First-principles data

ordered BeZnTe1.5Se0.5 (C2) by PET-MAD-S 1.6 (machine-learned potential) => atomic volume 23.9 Å^3/atom
LiRuF6 (R-3) by SevenNet-l3i5 (machine-learned potential) => atomic volume 14.8 Å^3/atom
SrAlAuS3 (Cmcm) by DFT-PBEsol (remark: without LO-TO splitting) => highest phonon wavenumber at q = 0 (without LO–TO splitting) 393 1/cm
ZrNiZnAl (P-3m1) by DFT-HSE06 => heat of formation -0.47 eV atom⁻¹